First-principles data

Within DD-r²SCAN, a Sc–F defect pair (Sc_Ga–Fᵢ) in gallium nitride (net spin 1 μB at charge 0 and 0 μB at charge -1) (remark: one charge is never the lowest (negative U); from an extrapolated curve; such values missed their lab check) is found to have a reorganisation energy λ for q = 0, starting at the q = -1 equilibrium geometry of 1.12 eV and a mean number of phonons emitted (Huang–Rhys factor) on relaxing in charge state 0 from the charge -1 geometry of 48.
Within DFT-HSE06, a Zn–vacancy defect pair (Zn_Ga–V_As) in gallium arsenide (net spin 1 μB at charge +1 and 0 μB at charge 0, in a metastable form at charge 0) (remark: one charge is never the lowest (negative U); from an extrapolated curve; such values missed their lab check) is found to have a reorganisation energy λ for q = +1, starting at the q = 0 equilibrium geometry of 0.67 eV.
Within HISS, a Hf–O defect pair (Hf_In–Oᵢ) in IGZO (P2/m, No. 10) (with its cations ordered, on the In site with 6 O neighbours at a mean 2.19 Å, net spin 0 μB at charge +1 and 1 μB at charge 0, in a metastable form at charge +1) (remark: a lower electronic state was found; one charge is never the lowest (negative U); such values missed their lab check) is found to have a reorganisation energy λ for q = +1, starting at the q = 0 equilibrium geometry of 3.10 eV, a mean number of phonons emitted (Huang–Rhys factor) on relaxing in charge state +1 from the charge 0 geometry of 56, a ħΩ (charge +1, +1/0 configuration coordinate) of 55 meV and a ħΩ (charge 0, +1/0 configuration coordinate) of 35 meV.
A Sb–Si defect pair (Sb_Si–Siᵢ) in silicon (net spin 0 μB at charge +1 and 1 μB at charge 0, in a metastable form at charge +1 and 0) was studied in DFT-r2SCAN (remark: such values missed their lab check), where its reorganisation energy λ for q = +1, starting at the q = 0 equilibrium geometry equals 0.06 eV, its mean number of phonons emitted (Huang–Rhys factor) on relaxing in charge state +1 from the charge 0 geometry equals 3.3, its ħΩ (charge +1, +1/0 configuration coordinate) equals 19 meV, its reorganisation energy λ for q = 0, starting at the q = +1 equilibrium geometry equals 0.06 eV, its mean number of phonons emitted (Huang–Rhys factor) on relaxing in charge state 0 from the charge +1 geometry equals 3.0 and its ħΩ (charge 0, +1/0 configuration coordinate) equals 19 meV.
Within DFT-HSE06, a B vacancy in c-boron nitride (net spin 2 μB at charge -1 and 1 μB at charge -2) (remark: such values missed their lab check) is found to have a reorganisation energy λ for q = -1, starting at the q = -2 equilibrium geometry of 0.47 eV, a mean number of phonons emitted (Huang–Rhys factor) on relaxing in charge state -1 from the charge -2 geometry of 4.3, a ħΩ (charge -1, -1/-2 configuration coordinate) of 93 meV, a reorganisation energy λ for q = -2, starting at the q = -1 equilibrium geometry of 0.51 eV, a mean number of phonons emitted (Huang–Rhys factor) on relaxing in charge state -2 from the charge -1 geometry of 4.1 and a ħΩ (charge -2, -1/-2 configuration coordinate) of 111 meV.
Within DFT-r2SCAN, a C–H defect pair (C_O–Hᵢ) in HZO (Pc, No. 7) (on the O site with 1 Hf + 2 Zr neighbours at a mean 2.11 Å, net spin 0 μB at charge +3 and 1 μB at charge +2, in a metastable form at charge +2) (remark: it has rearranged away from the named sites; one charge is never the lowest (negative U); from an extrapolated curve; such values missed their lab check) is found to have a reorganisation energy λ for q = +2, starting at the q = +3 equilibrium geometry of 2.65 eV and a mean number of phonons emitted (Huang–Rhys factor) on relaxing in charge state +2 from the charge +3 geometry of 60.
Within DFT-r2SCAN, a Sc–Cu defect pair (Sc_Hf–Cuᵢ) in m-hafnium oxide (net spin 0 μB at charge 0 and 1 μB at charge -1, in a metastable form at charge 0) (remark: one charge is never the lowest (negative U); such values missed their lab check) is found to have a reorganisation energy λ for q = 0, starting at the q = -1 equilibrium geometry of 1.18 eV, a mean number of phonons emitted (Huang–Rhys factor) on relaxing in charge state 0 from the charge -1 geometry of 32, a ħΩ (charge 0, 0/-1 configuration coordinate) of 32 meV and a ħΩ (charge -1, 0/-1 configuration coordinate) of 28 meV.
A B–vacancy defect pair (B_Al–V_N) in aluminum nitride (net spin 0 μB at charge +1 and 1 μB at charge 0) was studied in DFT-HSE06 (remark: such values missed their lab check), where its reorganisation energy λ for q = +1, starting at the q = 0 equilibrium geometry equals 0.98 eV, its mean number of phonons emitted (Huang–Rhys factor) on relaxing in charge state +1 from the charge 0 geometry equals 12, its ħΩ (charge +1, +1/0 configuration coordinate) equals 77 meV, its reorganisation energy λ for q = 0, starting at the q = +1 equilibrium geometry equals 0.74 eV, its mean number of phonons emitted (Huang–Rhys factor) on relaxing in charge state 0 from the charge +1 geometry equals 9.5 and its ħΩ (charge 0, +1/0 configuration coordinate) equals 70 meV.
A Pt dopant on a Si site in 3C-silicon carbide (F4̄3m, No. 216) (net spin 0 μB at charge +2 and 1 μB at charge +1) was studied in DFT-HSE06 (remark: the same atoms are lower as another defect; such values missed their lab check), where its reorganisation energy λ for q = +2, starting at the q = +1 equilibrium geometry equals 0.28 eV, its mean number of phonons emitted (Huang–Rhys factor) on relaxing in charge state +2 from the charge +1 geometry equals 4.4, its ħΩ (charge +2, +2/+1 configuration coordinate) equals 55 meV, its reorganisation energy λ for q = +1, starting at the q = +2 equilibrium geometry equals 0.30 eV, its mean number of phonons emitted (Huang–Rhys factor) on relaxing in charge state +1 from the charge +2 geometry equals 4.4 and its ħΩ (charge +1, +2/+1 configuration coordinate) equals 58 meV.
A Ga–H defect pair (Ga_Al–Hᵢ) in corundum (alumina) (net spin 0 μB at charge -1 and 1 μB at charge -2) was studied in DFT-r2SCAN (remark: from an extrapolated curve; such values missed their lab check), where its reorganisation energy λ for q = -2, starting at the q = -1 equilibrium geometry equals 1.60 eV and its mean number of phonons emitted (Huang–Rhys factor) on relaxing in charge state -2 from the charge -1 geometry equals 30.
Within DD-r²SCAN, an Ir dopant on a Ga site in gallium phosphide (net spin 3 μB at charge -1 and 2 μB at charge -2) (remark: the spin is unsure; such values missed their lab check) is found to have a reorganisation energy λ for q = -1, starting at the q = -2 equilibrium geometry of 0.21 eV, a mean number of phonons emitted (Huang–Rhys factor) on relaxing in charge state -1 from the charge -2 geometry of 13, a ħΩ (charge -1, -1/-2 configuration coordinate) of 15 meV, a reorganisation energy λ for q = -2, starting at the q = -1 equilibrium geometry of 0.20 eV, a mean number of phonons emitted (Huang–Rhys factor) on relaxing in charge state -2 from the charge -1 geometry of 12 and a ħΩ (charge -2, -1/-2 configuration coordinate) of 15 meV.
A Si vacancy in zirconium silicate (I4₁/amd, No. 141) (net spin 1 μB at charge -3 and 0 μB at charge -4) was studied in HISS (remark: one charge is never the lowest (negative U); such values missed their lab check), where its reorganisation energy λ for q = -3, starting at the q = -4 equilibrium geometry equals 1.80 eV, its mean number of phonons emitted (Huang–Rhys factor) on relaxing in charge state -3 from the charge -4 geometry equals 46, its ħΩ (charge -3, -3/-4 configuration coordinate) equals 35 meV, its reorganisation energy λ for q = -4, starting at the q = -3 equilibrium geometry equals 1.82 eV, its mean number of phonons emitted (Huang–Rhys factor) on relaxing in charge state -4 from the charge -3 geometry equals 45 and its ħΩ (charge -4, -3/-4 configuration coordinate) equals 36 meV.
A Pt dopant on a Zn site in zinc oxide (net spin 0 μB at charge 0 and 1 μB at charge -1, in a metastable form at charge 0) was studied in DFT-r2SCAN (remark: one charge would lose its carrier to a band; from an extrapolated curve; such values missed their lab check), where its reorganisation energy λ for q = -1, starting at the q = 0 equilibrium geometry equals 0.72 eV and its mean number of phonons emitted (Huang–Rhys factor) on relaxing in charge state -1 from the charge 0 geometry equals 28.
A Sn–H defect pair (Sn_Si–Hᵢ) in alpha-quartz silica (net spin 1 μB at charge 0 and 0 μB at charge -1) was studied in DD-r²SCAN (remark: it has rearranged away from the named sites; such values missed their lab check), where its reorganisation energy λ for q = 0, starting at the q = -1 equilibrium geometry equals 1.56 eV, its mean number of phonons emitted (Huang–Rhys factor) on relaxing in charge state 0 from the charge -1 geometry equals 44, its ħΩ (charge 0, 0/-1 configuration coordinate) equals 30 meV, its reorganisation energy λ for q = -1, starting at the q = 0 equilibrium geometry equals 1.96 eV, its mean number of phonons emitted (Huang–Rhys factor) on relaxing in charge state -1 from the charge 0 geometry equals 56 and its ħΩ (charge -1, 0/-1 configuration coordinate) equals 30 meV.
Within DD-r²SCAN, a N dopant on an O site in cuprous oxide (Pn3̄m, No. 224) (net spin 2 μB at charge +1 and 1 μB at charge 0) (remark: such values missed their lab check) is found to have a reorganisation energy λ for q = +1, starting at the q = 0 equilibrium geometry of 0.07 eV, a mean number of phonons emitted (Huang–Rhys factor) on relaxing in charge state +1 from the charge 0 geometry of 5.1, a ħΩ (charge +1, +1/0 configuration coordinate) of 7 meV, a reorganisation energy λ for q = 0, starting at the q = +1 equilibrium geometry of 0.07 eV, a mean number of phonons emitted (Huang–Rhys factor) on relaxing in charge state 0 from the charge +1 geometry of 4.9 and a ħΩ (charge 0, +1/0 configuration coordinate) of 7 meV.
An Au dopant on a Cd site in cadmium telluride (net spin 1 μB at charge 0 and 0 μB at charge -1) was studied in DD-r²SCAN (remark: such values missed their lab check), where its reorganisation energy λ for q = 0, starting at the q = -1 equilibrium geometry equals 0.13 eV, its mean number of phonons emitted (Huang–Rhys factor) on relaxing in charge state 0 from the charge -1 geometry equals 15, its ħΩ (charge 0, 0/-1 configuration coordinate) equals 7 meV, its reorganisation energy λ for q = -1, starting at the q = 0 equilibrium geometry equals 0.15 eV, its mean number of phonons emitted (Huang–Rhys factor) on relaxing in charge state -1 from the charge 0 geometry equals 17 and its ħΩ (charge -1, 0/-1 configuration coordinate) equals 8 meV.
Within DD-r²SCAN, a C–Ge defect pair (C_Si–Ge_Si) in beta-silicon nitride (P6₃/m, No. 176) (net spin 1 μB at charge +1 and 0 μB at charge 0, in a metastable form at charge 0) (remark: from an extrapolated curve; such values missed their lab check) is found to have a reorganisation energy λ for q = +1, starting at the q = 0 equilibrium geometry of 1.58 eV.
Cr on Zn's site in zinc-blende ZnSe (F-43m) (net spin 4 μB at charge 0 and 5 μB at charge -1) was studied in DD-r²SCAN (remark: such values missed their lab check), where its reorganisation energy λ for q = 0, starting at the q = -1 equilibrium geometry equals 0.21 eV, its mean number of phonons emitted (Huang–Rhys factor) on relaxing in charge state 0 from the charge -1 geometry equals 13, its ħΩ (charge 0, 0/-1 configuration coordinate) equals 13 meV, its reorganisation energy λ for q = -1, starting at the q = 0 equilibrium geometry equals 0.23 eV, its mean number of phonons emitted (Huang–Rhys factor) on relaxing in charge state -1 from the charge 0 geometry equals 14 and its ħΩ (charge -1, 0/-1 configuration coordinate) equals 14 meV.
An Os dopant on a Ge site in argutite (germanium dioxide) (net spin 0 μB at charge +2 and 1 μB at charge +1) was studied in DFT-r2SCAN (remark: such values missed their lab check), where its reorganisation energy λ for q = +2, starting at the q = +1 equilibrium geometry equals 0.65 eV, its mean number of phonons emitted (Huang–Rhys factor) on relaxing in charge state +2 from the charge +1 geometry equals 8.6, its ħΩ (charge +2, +2/+1 configuration coordinate) equals 65 meV, its reorganisation energy λ for q = +1, starting at the q = +2 equilibrium geometry equals 0.68 eV, its mean number of phonons emitted (Huang–Rhys factor) on relaxing in charge state +1 from the charge +2 geometry equals 8.8 and its ħΩ (charge +1, +2/+1 configuration coordinate) equals 67 meV.
Within DD-r²SCAN, Ni on Ti's site in anatase TiO2 (I41/amd) (net spin 1 μB at charge -1 and 2 μB at charge -2) (remark: from an extrapolated curve; such values missed their lab check) is found to have a reorganisation energy λ for q = -1, starting at the q = -2 equilibrium geometry of 1.22 eV and a mean number of phonons emitted (Huang–Rhys factor) on relaxing in charge state -1 from the charge -2 geometry of 20.
Within DFT-r2SCAN, a S–vacancy defect pair (S_O–V_Ga) in β-gallium oxide (C2/m, No. 12) (on the Ga site with 4 O neighbours at a mean 1.84 Å and the O site with 3 Ga neighbours at a mean 1.87 Å, net spin 0 μB at charge +1 and 1 μB at charge 0) (remark: one charge is never the lowest (negative U); the same atoms are lower as another defect; it has rearranged away from the named sites; from an extrapolated curve; such values missed their lab check) is found to have a reorganisation energy λ for q = 0, starting at the q = +1 equilibrium geometry of 2.20 eV and a mean number of phonons emitted (Huang–Rhys factor) on relaxing in charge state 0 from the charge +1 geometry of 53.
Within DD-r²SCAN, a Cr dopant on a Mg site in magnesium oxide (net spin 2 μB at charge +2 and 3 μB at charge +1) (remark: such values missed their lab check) is found to have a reorganisation energy λ for q = +2, starting at the q = +1 equilibrium geometry of 1.27 eV, a mean number of phonons emitted (Huang–Rhys factor) on relaxing in charge state +2 from the charge +1 geometry of 16, a ħΩ (charge +2, +2/+1 configuration coordinate) of 75 meV, a reorganisation energy λ for q = +1, starting at the q = +2 equilibrium geometry of 1.33 eV, a mean number of phonons emitted (Huang–Rhys factor) on relaxing in charge state +1 from the charge +2 geometry of 17 and a ħΩ (charge +1, +2/+1 configuration coordinate) of 73 meV.
A F dopant on an O site in wurtzite beryllium oxide (P6₃mc, No. 186) (net spin 1 μB at charge -2 and 0 μB at charge -3, in a metastable form at charge -2) was studied in DFT-r2SCAN (remark: it has rearranged away from the named sites; one charge is never the lowest (negative U); such values missed their lab check), where its reorganisation energy λ for q = -2, starting at the q = -3 equilibrium geometry equals 2.27 eV and its reorganisation energy λ for q = -3, starting at the q = -2 equilibrium geometry equals 1.89 eV.
A Cd dopant on a Zr site in monoclinic zirconia (P2₁/c, No. 14) (net spin 0 μB at charge 0 and 1 μB at charge -1) was studied in DD-r²SCAN (remark: a lower electronic state was found; one charge is never the lowest (negative U); from an extrapolated curve; such values missed their lab check), where its reorganisation energy λ for q = -1, starting at the q = 0 equilibrium geometry equals 4.27 eV.
A Sb dopant on an In site in indium phosphide (net spin 0 μB at charge +2 and 1 μB at charge +1) was studied in DFT-HSE06 (remark: such values missed their lab check), where its reorganisation energy λ for q = +2, starting at the q = +1 equilibrium geometry equals 0.27 eV, its mean number of phonons emitted (Huang–Rhys factor) on relaxing in charge state +2 from the charge +1 geometry equals 10, its ħΩ (charge +2, +2/+1 configuration coordinate) equals 25 meV, its reorganisation energy λ for q = +1, starting at the q = +2 equilibrium geometry equals 0.27 eV, its mean number of phonons emitted (Huang–Rhys factor) on relaxing in charge state +1 from the charge +2 geometry equals 11 and its ħΩ (charge +1, +2/+1 configuration coordinate) equals 24 meV.
Substitutional Ag in cubic diamond (carbon) (net spin 2 μB at charge -1 and 1 μB at charge -2) was studied in DFT-r2SCAN (remark: the spin is unsure; such values missed their lab check), where its reorganisation energy λ for q = -1, starting at the q = -2 equilibrium geometry equals 0.10 eV, its mean number of phonons emitted (Huang–Rhys factor) on relaxing in charge state -1 from the charge -2 geometry equals 2.7, its ħΩ (charge -1, -1/-2 configuration coordinate) equals 39 meV, its reorganisation energy λ for q = -2, starting at the q = -1 equilibrium geometry equals 0.10 eV, its mean number of phonons emitted (Huang–Rhys factor) on relaxing in charge state -2 from the charge -1 geometry equals 2.5 and its ħΩ (charge -2, -1/-2 configuration coordinate) equals 40 meV.
Within DD-r²SCAN, Mg on In's site next to a vacancy of In in bixbyite In2O3 (Ia-3) (on the In site with 6 O neighbours at a mean 2.18 Å and the In site with 6 O neighbours at a mean 2.19 Å, net spin 2 μB at charge 0 and 1 μB at charge -1) (remark: such values missed their lab check) is found to have a reorganisation energy λ for q = 0, starting at the q = -1 equilibrium geometry of 1.41 eV.
Within DFT-r2SCAN, H at an interstitial site in 2H-tungsten disulfide (P6₃/mmc, No. 194) (net spin 0 μB at charge +1 and 1 μB at charge 0, in a metastable form at charge +1) (remark: from an extrapolated curve; such values missed their lab check) is found to have a reorganisation energy λ for q = 0, starting at the q = +1 equilibrium geometry of 0.52 eV.
Within HISS, Mn on Si's site in Si2N2O (Cmc21) (net spin 4 μB at charge -1 and 5 μB at charge -2) (remark: such values missed their lab check) is found to have a reorganisation energy λ for q = -1, starting at the q = -2 equilibrium geometry of 1.14 eV, a mean number of phonons emitted (Huang–Rhys factor) on relaxing in charge state -1 from the charge -2 geometry of 23, a ħΩ (charge -1, -1/-2 configuration coordinate) of 43 meV, a reorganisation energy λ for q = -2, starting at the q = -1 equilibrium geometry of 1.14 eV, a mean number of phonons emitted (Huang–Rhys factor) on relaxing in charge state -2 from the charge -1 geometry of 24 and a ħΩ (charge -2, -1/-2 configuration coordinate) of 40 meV.